Simulation summary

When the product complex of the gas-phase ligand exchange TiBr4 + Al(C2H5)3 → Ti(C2H5)Br3 + Al(C2H5)2Br (singlet) is calculated with r2SCAN-D4//ωB97X-D3(BJ) (remark: not checked against measurements), the enthalpy at 298 K relative to the separated reactants is -74.2 kJ/mol.

When the pre-reaction complex of the gas-phase ligand exchange Rh(CH2CHCH2)3 + AlH(CH3)2 → RhH(CH2CHCH2)2 + Al(CH2CHCH2)(CH3)2 (spin-zero state) is calculated with r2SCAN-D4//ωB97X-D3(BJ) (remark: not checked against measurements), the enthalpy at 298 K relative to the separated reactants is -39.3 kJ/mol.

When an intermediate of the gas-phase ligand exchange Ni(CH2CHCH2)Cp + Al(CH3)3 → Ni(CH2CHCH2)(CH3) + Al(CH3)2Cp (singlet state, after bond formation but before bond cleavage) is calculated with ωB97M-V//ωB97X-D3(BJ) (remark: not checked against measurements), the enthalpy at 298 K relative to the separated reactants is -15.5 kJ/mol.

We ran ωB97M-V//ωB97X-D3(BJ) on the reactant complex of the gas-phase abstraction Ni(EtCp)2 + OH → Ni(cyclo[C(CHCH3)CHCHCHCH])(EtCp) + H2O (doublet) (remark: not checked against measurements) and found that its enthalpy at 298 K relative to the separated reactants is -102.9 kJ/mol.